First-principles data

Within harmonic transition-state theory on r²SCAN+rVV10//rev-vdW-DF2, WOF4* → WOF3* + F* on W-precovered, Si-terminated tetragonal WSi2(112) (18.5 W/nm²) (in-plane cell area 1.24 nm²) (remark: the same calculation in rev-vdW-DF2 missed its lab check on clean surfaces' barriers; an adsorbed state may be short-lived; it may split as it lands; the layer is metastable; only an estimate, as no saddle converged; may be too fast, as any rise to the separated fragments isn't counted) is found to have a log10(k_f/s⁻¹) at 200 °C of 12.5, a log10(k_f/s⁻¹) at 300 °C of 12.5 and a log10(k_f/s⁻¹) at 400 °C of 12.5. H2* → 2 H* on ethylbenzene-precovered Ru(10-15) (2.4 PhEt nm⁻²) (1.69 nm² cell, PhEt: ethylbenzene) was studied in harmonic transition-state theory on rev-vdW-DF2 (remark: this method missed its lab check on clean surfaces' barriers; an adsorbed state may be short-lived; it may split as it lands; getting through the layer probably has a higher barrier; no saddle, as the path falls straight to the products), where its log10(k_f/s⁻¹) at 200 °C equals 10.0, its log10(k_f/s⁻¹) at 300 °C equals 10.1 and its log10(k_f/s⁻¹) at 400 °C equals 10.2.